Computed values

r2SCAN run on ThOTe [P4/nmm] finished: theoretical Kane energy at the minimum direct band gap = 0.00 eV
r2SCAN run on C2 Li1 Si1 [P-3m1], gap: HSE06, wavelength: 589, thickness: 500 finished: theoretical Kane energy at the minimum direct band gap = 5.43 eV
r2SCAN run on BaTeO3 [P21/m] finished: theoretical Kane energy at the minimum direct band gap = 0.75 eV
r2SCAN run on Ca1 K4 Se4 Zn1 [I222] finished: theoretical Kane energy at the minimum direct band gap = 1.82 eV
r2SCAN+rVV10 run on C4 Li1 Na1 Si2 [P3m1] finished: theoretical Kane energy at the minimum direct band gap = 5.48 eV
r2SCAN+rVV10 run on La1 Li3 Sb2 [P-3m1] finished: theoretical Kane energy at the minimum direct band gap = 1.80 eV
r2SCAN+rVV10 run on Tl2ZrF6 [P-3m1], gap: HSE06, wavelength: 180, thickness: 500 finished: theoretical Kane energy at the minimum direct band gap = 4.86 eV
r2SCAN+rVV10 run on Al1 C3 Na1 Si2 [P63/mmc] finished: theoretical Kane energy at the minimum direct band gap = 1.63 eV
r2SCAN+rVV10 run on Cd1 Cs1 Cu1 I6 [P2] finished: theoretical Kane energy at the minimum direct band gap = 2.76 eV
r2SCAN+rVV10 run on Na1 Ta1 Te2 [P63/mmc] finished: theoretical Kane energy at the minimum direct band gap = 2.69 eV
r2SCAN+rVV10 run on Ba1 Ca1 I1 N1 [R-3m] finished: theoretical Kane energy at the minimum direct band gap = 0.01 eV
r2SCAN+rVV10 run on Na1 Nb1 Te2 [P63/mmc] finished: theoretical Kane energy at the minimum direct band gap = 1.85 eV
r2SCAN+rVV10 run on As3 Ir1 Si3 [Cm], gap: HSE06, wavelength: 589, thickness: 500 finished: theoretical Kane energy at the minimum direct band gap = 0.74 eV
r2SCAN+rVV10 run on P5 S3 Zn1 [P-1] finished: theoretical Kane energy at the minimum direct band gap = 2.78 eV
r2SCAN+rVV10 run on Ba1 Be1 S2 [I-4m2] finished: theoretical Kane energy at the minimum direct band gap = 1.45 eV
r2SCAN+rVV10 run on Na1 O6 Rb7 Zn2 [P-1] finished: theoretical Kane energy at the minimum direct band gap = 0.77 eV
r2SCAN run on cubic Mg2Si finished: theoretical Kane energy at the minimum direct band gap = 6.96 eV
r2SCAN+rVV10 run on Cl1 O1 S1 W1 [C2], gap: HSE06, wavelength: 589, thickness: 500 finished: theoretical Kane energy at the minimum direct band gap = 0.00 eV
r2SCAN+rVV10 run on Ge3 La4 S12 [R3c] finished: theoretical Kane energy at the minimum direct band gap = 0.00 eV
r2SCAN+rVV10 run on Br2 Cl2 Te1 [C2/c] finished: theoretical Kane energy at the minimum direct band gap = 0.08 eV
r2SCAN run on NbOBr2F [Imm2], gap: HSE06, wavelength: 589, thickness: 500 finished: theoretical Kane energy at the minimum direct band gap = 0.00 eV
r2SCAN run on Cs1 P1 Sn1 [P63mc] finished: theoretical Kane energy at the minimum direct band gap = 1.17 eV
r2SCAN run on As2 K2 Si1 [Ibam] finished: theoretical Kane energy at the minimum direct band gap = 0.33 eV, theoretical blueshift of the optical absorption onset from the electronic band gap = 0.49 eV
r2SCAN run on Al2 Mg2 Se5 [P-3m1] finished: theoretical Kane energy at the minimum direct band gap = 0.88 eV, theoretical blueshift of the optical absorption onset from the electronic band gap = 0.97 eV